Calculated properties

We ran RPBE//rev-vdW-DF2 on the reaction SiHI* → SiH* + I* on Si-terminated TaSi2(10-12) and found that its E_a from the adsorbed reactant is 0.53 eV.
We ran r²SCAN+rVV10//rev-vdW-DF2 on Ta(CH3O)(NH)* dissociation to Ta(CH3O)N* + H* over ε-TaN(10-11) with N termination (remark: the same calculation in rev-vdW-DF2 missed its lab check) and found that its E_a from the adsorbed reactant is 0.80 eV.